Simulation summary

Mn3GaN (space group No. 123), (001) biaxial strain, ε = -1.5% by MACE-MPA-0 (machine-learned potential) (remark: not the ground state) => total energy per atom referenced to zero strain 4.326 meV atom⁻¹, ⟨σ_∥⟩ (tension positive) -4.569 GPa
Ag by PBEsol => mean density of states in a window of roughly ±0.2 eV centred on E_F 0.263 states/eV per atom, mean Fermi speed 14.21 10⁵ m/s, T_m 1179 K [measured: melting point = 1235.1 K (fcc)]
cubic Mg2Sn by PET-OMAD-S (machine-learned potential) => lowest optical-branch frequency at the BZ center (negative for an imaginary mode) 185.9 cm⁻¹
HfPtSi4 (space group No. 38), P = 4 GPa by PET-OMAD-S (machine-learned potential) (remark: doubtful: it relaxed to a cell whose proportions differ from the given one's by over 8%) => average volume per atom 14.5 Å³ per atom
Y3AlN4 (space group Cmmm), Imma order by PET-MAD-S 1.6 (machine-learned potential) => average volume per atom 13.3 Å³ per atom
LiMoPO5 (space group No. 62), (100) biaxial strain, ε = +1% by LDA => longest center-to-vertex distance in the Mo coordination polyhedron 2.109 Å, strain component in the direction normal to (100) -0.355 %
BaSrTiSnO6 (space group F-43m), -3% biaxial strain in the (001) plane by LDA => calculated lowest direct bandgap 3.348 eV
Hf3ZrS5Se3 (space group No. 6) by PBE+D3(BJ) => shortest bond length from Zr to its first coordination sphere 2.548 Å, longest center-to-vertex distance in the Zr coordination polyhedron 2.684 Å
Rb2CuSbCl6 (space group No. 164), P = 1.5 GPa by PBEsol => unit-cell parameter a 7.017 Å, cell parameter along the c axis 5.928 Å, calculated density 3.738 g/cc, average nearest-neighbor distance ⟨d_NN⟩ 2.727 Å, shortest bond length from Sb to its first coordination sphere 2.622 Å, longest center-to-vertex distance in the Sb coordination polyhedron 2.622 Å
ScB3N4 (space group P-43m) by GW (G₀W₀@PBE) => calculated lowest direct bandgap 4.573 eV
CuCo2Se4 (space group No. 227), keeping the CuCo2S4 lattice by PBE => average nearest-neighbor distance ⟨d_NN⟩ 2.239 Å, average Se-site bond length (4 nearest neighbors) 2.262 Å
NaLuS2 (space group No. 166), +3.6% [1-100]/[11-20] shear strain by HSE06@PBE => calculated lowest direct bandgap 4.282 eV
Cd2SO (space group No. 123), (110) biaxial strain, ε = +1% by r²SCAN => total energy per atom referenced to zero strain 1.730 meV atom⁻¹, ⟨σ_∥⟩ (tension positive) 1.614 GPa
HfPtSe2Te2 (space group P2/m) by r²SCAN => average volume per atom 27.0 Å³ per atom
TaNbC2 (space group No. 123) by PET-OMAD-S (machine-learned potential) => heat of formation -0.66 eV per atom
WO3 (space group Pm-3m), +2.4% biaxial strain in the (001) plane by PBEsol (remark: without LO-TO splitting) => ω_max(Γ) 573 cm⁻¹